First-principles data

O_i near the a-Al$_{2}$O$_{3}$/a-SiO$_{2}$ interface, inside the amorphous Al$_{2}$O$_{3}$ film, 4.7 Å off interface 1, +1 state bonded to 2 aluminum and 1 oxygen, -2 state bonded to 3 aluminum | DFT (r2SCAN) (remark: one site in one model; shallow levels aren't counted; includes a wider rearrangement of the stack; the defect moves or rebonds away from this site; its depth differs with its charge) | stable charge with the Fermi level at the VBM of amorphous Al2O3: 0.00 e | stable charge with the Fermi level at the CBM of amorphous Al2O3: -2 e